Simulation summary

Task: estimate the r²SCAN+rVV10//rev-vdW-DF2 result for AlH(CH₃)₂I* + TiI₃* → Ti(CH₃)I₃* + AlH(CH₃)I* on Al₃Ti(110) (Al termination) (remark: this method puts whole depositions too far uphill; a bond is so stretched that an adsorbate may be little more than its pieces; may include the slab's own magnetism).
Answer: reaction energy (each species adsorbed separately) -0.19 eV

Q: What does transition-state theory on HSE06-D3(BJ)//r²SCAN+rVV10 give for the reaction [C2H3O2]* + MoO2(acac)2 → acac* + [C2H3O2]MoO2(acac) (MoO2(acac)2 = bis(acetylacetonato)dioxomolybdenum) at a full inhibitor layer of acetic acid (bound by AcOH + NH2* → C2H3O2* + NH3; 4.3 per nm²), less one molecule per cell, on amorphous Si3N4 with 4.3 NH2 and 4.3 NH per nm² (1.16 nm² cell, gas at 10 Pa) (remark: not checked against measurements; a higher saddle may lie on the way; a structure isn't fully relaxed; crowded by its periodic images; from a constrained structure, not a true saddle; its edge-sharing tetrahedra may be unusually reactive; one patch of a glass that a learned potential made; the slab has a lower form; with estimated vibrations)?
A: The log10 of the net rate per site in s⁻¹, ignoring competing reactions (150 °C) is -34.5, the log10 of the net rate per site in s⁻¹, ignoring competing reactions (250 °C) is -28.7 and the log10 of the net rate per site in s⁻¹, ignoring competing reactions (350 °C) is -24.7.

Q: What does a mean-field microkinetic model on r²SCAN+rVV10//rev-vdW-DF2 (worse than guessing on published processes) give for thermal ALD of Ru on Ru(0001) from Ru(chd)(CO)3, then NH3 (doses: 10 Pa for 2 s then 100 Pa for 10 s, with 5 s purges, chd: 1,3-cyclohexadiene) (remark: this model missed its lab check; the model has no sink for the precursor's carbon, so any that stays limits growth; unlimited, CVD-like growth from an endless supply of gas, with solid C favoured)?
A: The net Ru growth per cycle (200 °C) is 190 atoms/nm², the net Ru growth per cycle (300 °C) is 23000 atoms/nm² and the net Ru growth per cycle (400 °C) is 120000 atoms/nm².

Task: estimate the LAK + Boltzmann transport with a constant mean free path result for YPdZn (No. 189) (r2SCAN-optimized geometry) (remark: not checked against measurements).
Answer: transverse orbital magnetoresistance Δρ/ρ (averaged over three axes, with field times mean free path at 100 T nm) 2.7 %, transverse orbital magnetoresistance Δρ/ρ (averaged over three axes, with field times mean free path at 1000 T nm) 57 %, longitudinal orbital magnetoresistance Δρ/ρ (averaged over three axes, with field times mean free path at 100 T nm) 1.6 % and longitudinal orbital magnetoresistance Δρ/ρ (averaged over three axes, with field times mean free path at 1000 T nm) 27 %